Compound, Symmetry, Functional, Remark, Result
In4GaP3As2, Imm2, LDA, doubtful: it includes the strain energy of another functional's geometry, enthalpy of formation -0.23 eV atom⁻¹
ScB4N5, I-4, r²SCAN, -, computed E_g 3.94 eV